Simulation summary

Formula & Space group & Theory & Result \\
\hline
Zr2Ni2Pd2InAl & P-4m2 & r2SCAN & K$_{0}$ 157 GPa \\
AgPdC$_{2}$O$_{6}$ & P$\bar{1}$, triclinic & r2SCAN & hydrostatic pressure coefficient of the energy gap -32.1 meV/GPa; theoretical band gap volume deformation potential 2.39 eV; theoretical rate of change of the minimum vertical gap with the natural logarithm of volume 2.18 eV; logarithmic volume derivative of the magnetic moment -0.15; inverse volume compressibility 74.4 GPa \\
Ce$_{4}$N$_{2}$S$_{3}$ & C2/m, monoclinic & r2SCAN & N local moment -0.04 μB \\
NbCsO$_{3}$ & P2$_{1}$/c, monoclinic & HSE06 & theoretical band gap 5.06 eV \\
Y$_{6}$CTe$_{5}$ & C2/m, monoclinic & r2SCAN+rVV10 & L* 54; a* 0.00; b* -11; C* 11 \\
In$_{2}$Rh$_{4}$MgY & P4/mmm, tetragonal & r2SCAN & nearest-neighbour bond length d(Mg–Rh) 2.75 Å; nearest-neighbour bond length d(Rh–In) 2.75 Å; nearest-neighbour bond length d(Y–Rh) 2.84 Å \\
LaRbSe$_{2}$ & P6$_{3}$/mmc, hexagonal & r2SCAN+rVV10 & m$_{e}$* (∥ ab) 0.70 m_e; electron effective mass along c 0.68 m_e \\
MnRb$_{3}$Br$_{5}$ & I4/mcm, tetragonal & HSE06 & theoretical band gap 4.86 eV \\
PbC$_{12}$N$_{4}$H$_{10}$Br$_{2}$ & P$\bar{1}$, triclinic & r2SCAN+rVV10 & elastic stiffness C45 -6.0 GPa; elastic stiffness C46 5.6 GPa; elastic stiffness C56 -1.0 GPa \\
Pd$_{2}$CuTe$_{2}$ & Ibam, orthorhombic & r2SCAN & principal EFG component V$_{zz}$ at the Cu site 1.23 ×10²¹ V/m²; EFG asymmetry (Cu) 0.79; Cu quadrupolar coupling magnitude 6.53 MHz; highest-frequency Cu NQR line 3.59 MHz; principal EFG component V$_{zz}$ at the Pd site 1.47 ×10²¹ V/m²; EFG asymmetry (Pd) 0.07 \\
Cs4PoSe & P4/mmm & r2SCAN+rVV10 shifted to the HSE06 gap & RI (long-wavelength limit) 1.94; electronic part of the relative permittivity (ε$_{el}$) 3.77; refractive index n (λ = 589 nm) 2.09; birefringence Δn at long wavelengths 0.011; Δn at 589 nm 0.014; direct absorption onset at α = 1 μm⁻¹ 2.86 eV \\
Ra2GdMoO6 & I4/mmm & r2SCAN+U & m$_{e}$* (DOS) 1.7 m_e; effective density of states in the conduction band at 300 K 5.7e+19 cm⁻³; E(next same-spin CB) − E(lowest CB) 0.27 eV; hole mass 5.0 m_e; m$_{dh}$* 9.1 m_e; effective density of states at the valence band edge at 300 K 6.9e+20 cm⁻³ \\